First-principles data

| Compound | Space group | System | lab value | Theory | Remark | Result |
|---|---|---|---|---|---|---|
| InBiO4 | No. 13 | Zn-for-In substitution, 1 out of 4 | - | DFT-r2SCAN | - | substitution energy 2.95 eV |
| TaNbMo6 | No. 123 | W-for-Nb substitution, 1 out of 4 | - | PET-OMat-S (machine-learned potential) | - | substitution energy 0.18 eV |
| In6P2As3Sb | P2/m | (110) surface, 3.4 Å film | - | rMS-RPBEl | - | ionization energy 4.45 eV |
| Y2O2Cl5 | No. 65 | - | - | rMS-RPBEl | - | formation energy -1.45 eV per atom |
| In3Ga3Al2P8 | Pmm2 | Ge substituting for P (next to 1 Al, 1 Ga and 2 In), 1 in 16 | - | DFT-r2SCAN | - | lattice constant a 3.947 Å; lattice constant b 7.961 Å; lattice constant c 11.43 Å; mean distance from the doped site to its 4 nearest neighbours 2.515 Å; change in volume per atom 0.759 % |
| TlAsTe2 | R3m | (11-20) surface, 4.2 Å film | - | PET-OMat-S (machine-learned potential) | - | surface energy 0.11 J/m² |
| In7GaSe8 | No. 160 | freestanding sheet, 1L | - | rMS-RPBEl | doubtful | electron affinity 4.08 eV |
| BaRh6Ge4 | P-6m2 | neutral Rh vacancy (12-fold site), 33-atom cell | - | r2SCAN+SOC | - | density of states within about 0.4 eV of the Fermi level 0.390 states/eV per atom |
| Nb5In2 (100) surface | No. 12 | 9.9 Å thick film | - | r2SCAN+SOC | - | calculated band gap 0.00 eV |
| WOF3 | Cmcm | sheet, 1 layer | - | r2SCAN+rVV10 | - | cleavage energy 0.43 J/m² |
| SrPd2GeP | No. 107 | Cd-for-Pd substitution, 1 out of 10 | - | rev-vdW-DF2 | doubtful: it includes the strain energy of another functional's geometry | substitution energy 1.00 eV |
| Cs3CoH6 | No. 225 | - | - | DFT-PBEsol | - | static dielectric constant 10.4 |
| Sr2CuAu3Sn4 | No. 1 | - | - | DFT-PBEsol | - | density of states within about 0.4 eV of the Fermi level 0.380 states/eV per atom; energy of mixing from SrCu2Sn2 and SrAu2Sn2 in the C2/m structure 0.407 meV/atom |
| Sr2ZnSbP | No. 46 | - | - | MACE-MPA-0 (machine-learned potential) | - | volume 29.0 Å³ per atom |
| Y2ScRh3 | No. 65 | - | - | HISS | - | calculated band gap 0.00 eV |
| Pb4Sn3S5Se2 | Cm | Sb substituting for Sn (site 1 of 3), 1 in 9 | - | DFT-PBEsol | - | calculated gap between filled and empty levels 0.000 eV |
| Cr4N (010) surface | No. 43 | 4.6 Å thick film | - | DFT (LDA) | doubtful | work function 4.16 eV |
| platinum disulfide | No. 227 | - | PtS2 (P-3m1): band gap 0.95 eV | DFT-r2SCAN | - | calculated widest gap near the Fermi level 1.534 eV; calculated gap between filled and empty levels 1.534 eV |
| Mn2PtCu | No. 22 | - | - | DFT-PBEsol | not the ground state | density of states within about 0.4 eV of the Fermi level 0.814 states/eV per atom; spin polarisation near the Fermi level -5.26 %; shear modulus (Hill average) 66.70 GPa; Young's modulus (Hill average) 175.2 GPa; largest spin moment on one atom 3.554 μB; Poisson's ratio (Hill average) 0.313 |
| pentaniobium trisilicide | No. 140 | Sc-for-Nb substitution (site 3 of 3), 10% Sc doping | - | DFT-r2SCAN | - | lattice constant a 6.607 Å; lattice constant c 11.97 Å; mean distance from the doped site to its 11 nearest neighbours 2.927 Å; change in volume per atom 1.429 % |
| rubidium molybdate | No. 12 | S-for-O substitution (site 1 of 3), 1 out of 16 | - | DFT-r2SCAN | - | lattice constant a 12.84 Å; lattice constant b 6.470 Å; lattice constant c 7.970 Å; mean distance from the doped site to its nearest neighbour 2.215 Å; change in volume per atom 4.909 % |
| CaLa2Zn | No. 123 | neutral Ca vacancy, 32-site supercell, all Δμ = 0 relative to the elemental phases | - | AM05 | doubtful: it includes the strain energy of another functional's geometry | formation energy 1.84 eV |
| Rh5Ni4 (101) surface | No. 139 | 13.2 Å thick film | - | DFT-PBEsol | - | density of states within about 0.2 eV of the Fermi level 1.819 states/eV per atom; spin polarisation near the Fermi level -3.94 %; largest spin moment on one atom 0.514 μB |
| Nb2MoReS8 | No. 44 | - | - | r2SCAN+D3(BJ) | - | lattice constant a 3.277 Å; lattice constant b 24.02 Å; lattice constant c 5.617 Å |